DFT results

| Compound | Case | Theory | Calculated smallest direct gap [eV] |
|---|---|---|---|
| GaSe | 2D sheet | DFT (LDA) | 2.016 |
| Al2SeS | sheet | hybrid DFT (HSE06) | 3.519 |
| WSSe | 2D sheet, bilayer, one layer rotated by 180°, S directly above W | DFT (LDA) | 1.298 |
| BiSbSTe₂ | 2D sheet, bilayer, parallel stacking, Te over Te | HSE06@PBE | 1.189 |
| PtSSe | 2D sheet, 2L, θ = 180°, Se atop Se | DFT (LDA) | 1.096 |
| PtO₂ | 2D sheet, two monolayers stacked with a 180° twist, oxygen above deeper-lying oxygen | HSE06@PBE | 3.582 |
| WS2 | sheet | revPBE | 1.925 |
| PtSe₂ | 2D sheet, bilayer, parallel stacking, Se over Se | HSE06@PBE | 1.534 |
| WSeTe | 2D sheet | DFT (r2SCAN) | 1.613 |
| SnS₂ | 2D sheet, bilayer, one layer rotated by 180°, S directly above Sn | PBE+D3(BJ) | 1.670 |
| InGaSSe | 2D sheet | DFT (LDA) | 1.120 |
| PtS2 | sheet, two layers, turned 180°, S over a deeper S | HSE06@PBE | 2.153 |
| MoS₂ | 2D sheet, 2L, θ = 180°, S atop S | DFT-PBE | 1.792 |
| Ge₂SbBiSe₅ | 2D sheet, bilayer, parallel stacking, Se over Sb | hybrid DFT (HSE06) | 0.757 |
| InGaSeTe | sheet | HSE06@PBE | 2.419 |
| HfSeTe | 2D sheet | vdW-DF2 | 0.823 |